Crystal, Symmetry, Theory, Theoretical smallest direct gap [eV]
K2SeO, P-6m2, HSE06, 1.710